First-principles data

At the r²SCAN level, the Tb-Cd compound TbCd₂ (P6/mmm) shows an absorption cross section per unit volume of a small sphere in water from 400 to 700 nm of 21 μm²/μm³ and an absorption cross section per unit volume of a small sphere in water from 700 to 1350 nm of 6.6 μm²/μm³.
According to r2SCAN+rVV10, the barium silver zinc phosphide Ba₃Ag₂Zn₂P₄ (P3̄m1) has an absorption cross section per unit volume of a small sphere in water from 400 to 700 nm of 9.2 μm²/μm³ and an absorption cross section per unit volume of a small sphere in water from 700 to 1350 nm of 0.61 μm²/μm³.
At the r²SCAN level, the indium tantalum niobium sulfide In₂Ta₂NbS₆ (R32) shows an absorption cross section per unit volume of a small sphere in water from 400 to 700 nm of 9.1 μm²/μm³ and an absorption cross section per unit volume of a small sphere in water from 700 to 1350 nm of 1.9 μm²/μm³.
According to r²SCAN, the rhodium bismuth antimonide RhBiSb (P2₁/c) has an absorption cross section per unit volume of a small sphere in water from 400 to 700 nm of 7.9 μm²/μm³ and an absorption cross section per unit volume of a small sphere in water from 700 to 1350 nm of 3.1 μm²/μm³.